Task: estimate the DFT (r2SCAN) result for an O atom (bonded to 3 In and 1 Zn at 1.99 to 2.25 Å) in amorphous In-Ga-Zn-O (In:Ga:Zn = 2:2:1) (defect-free, quenched sample 5) (remark: such values missed their lab check; a learned potential made the glass).
Answer: NQCC C_Q for ¹⁷O 2.60 MHz and quadrupolar asymmetry parameter ηQ 0.87

Task: estimate the PBEsol + Boltzmann transport with a constant mean free path result for Mo2RuB2 in Pnnm (r2SCAN structure, axes c < a < b) (remark: the same calculation in r2SCAN missed its lab check; the mean Hall coefficient's sign depends on the scattering that is assumed; so anisotropic that a polycrystal's value can lie far from the mean).
Answer: ordinary RH at 295 K (H ∥ a, low-field limit, negative if electron-like) -1.76 ×10⁻¹⁰ m³/C, ordinary Hall coefficient R0 at 295 K in a weak field parallel to b (negative for electron-like carriers) 1.68 ×10⁻¹⁰ m³/C, low-field ordinary Hall coefficient RH at 295 K for B ∥ c 0.933 ×10⁻¹⁰ m³/C and low-field ordinary Hall constant at 295 K, averaged over field directions (positive if hole-like) 0.286 ×10⁻¹⁰ m³/C

Task: estimate the DFT (r2SCAN) result for an O atom (bonded to 1 In, 1 Ga and 1 Zn; to 1 In, 2 Ga and 1 Zn without the defect; 2.74 Å from the defect) at an O vacancy (charge +2; the missing O was bonded to 2 Ga and 1 Zn; nearest metals Zn at 1.9 Å, Ga at 2.1 Å, Ga at 2.7 Å, In at 3.6 Å and Ga at 3.8 Å) in amorphous InGaZnO4 (remark: such values missed their lab check; a learned potential made the glass; includes a lasting rearrangement of the glass).
Answer: NQCC C_Q for ¹⁷O -3.32 MHz and quadrupolar asymmetry parameter ηQ 0.50

Task: estimate the LAK on r2SCAN geometries result for the Fd-3m germanium host with indium impurities at 3.12% occupancy of the Ge site (1.4×10²¹ cm⁻³) (periodic array of neutral dopants, at the undoped r2SCAN lattice, no spin-orbit coupling, conduction band edge taken at L) (remark: the same calculation in HSE06 missed its lab check).
Answer: theoretical ΔEg on doping (host-like band edges) -0.123 eV

Task: estimate the r2SCAN+rVV10 result for one Cs atom on free-standing monolayer h-BN with a four-atom hole (one B and its three neighbours) (at the transition state for passing through).
Answer: E_def(sheet) 1.70 eV

Q: What does B2GP-PLYP-D3(BJ)//ωB97X-D3(BJ) give for the gas-phase dissociation AlMe2(SiMe3) → AlMe2 + SiMe3 (remark: not checked against measurements)?
A: The dissociation energy at 0 K is 2.91 eV.

Task: estimate the RPBE result for SiO2 in P3121 (α-quartz structure, in uniaxial strain normal to (0001), lateral lattice held).
Answer: σ_true at 1.2% tensile strain 1.07 GPa, σ_true at 3% tensile strain 3.18 GPa, σ_true at 3.8% tensile strain 4.61 GPa, σ_true at 4.5% tensile strain 6.04 GPa, σ_true at 6% tensile strain 8.83 GPa and σ_true at 9% tensile strain 14.3 GPa

Task: estimate the HSE06-D3(BJ)//r2SCAN+rVV10 with a ωB97M-V cluster correction result for the etch step (*Si)3Si(CH3) + HF(g) + HF(g) → (*Si)2SiF(CH3) + *SiH + HF(g) (HF breaking the Si-Si back bond, with a second HF as the proton's relay) on CH3/Si(111) at 1 ML coverage (one CH3 on every topmost Si) (1.15 nm² cell) (remark: not checked against measurements).
Answer: energy of co-adsorption of both molecules prior to reaction (exothermic negative) -0.44 eV, net energy change from isolated reactants to isolated products 0.08 eV and energy change on forming the adsorbed products from the separated reactants -0.18 eV

Task: estimate the DFT (LDA) result for wurtzite Al0.75Sc0.25N with Si on 6.25% of the cation sites and compensating vacancies on 2.08% of the cation sites ((0001) film at +2% biaxial strain, one quasi-random Al32Sc12Si3N48 cell, single domain) (remark: the same calculation in r2SCAN+rVV10 missed its lab check).
Answer: effective piezoelectric coefficient d33,f of a clamped film along the film normal 20.02 pm/V

Q: What does r2SCAN+rVV10+SOC give for N substituting for Te in free-standing monolayer 2H-WTe2 (remark: such values missed their lab check)?
A: The transition level ε(0/-1) measured from the VBM is 0.29 eV, the transition level ε(0/-1) measured down from the CBM is 0.57 eV and the (0/-1) transition level referenced to vacuum is -4.30 eV.

Q: What does ωB97M-V/SMD//B3LYP-D4 give for the second transition state in the aqueous cleavage of the Si-N bond of Si(NHSiH3)3-NH2 (a cluster model of silicon nitride) by H2PO4⁻ (3 further explicit waters, etchant at 1 mol/L, associative path; at this point: Si-N breaks)?
A: The Wiberg bond index of the Si–N bond to the leaving group is 0.14, the central Si atomic charge (IAO) is 1.75 e and the IAO atomic charge on the departing N atom is -0.83 e.

Q: What does rev-vdW-DF2 give for the reaction CH2CCH* → CH2CC* + H* on Ir(211) (remark: this method missed its lab check)?
A: The forward activation barrier from the adsorbed reactant is 0.47 eV.